* Ti4AuGaC2 (P-6m2): GGA-PBEsol (remark: without LO-TO splitting) top optical phonon 648 cm-1
* BF2 (P21/c, monoclinic), at 4 GPa: PET-OMAD-S+D3(BJ) (machine-learned potential) (remark: without LO-TO splitting) top optical phonon 1415 cm-1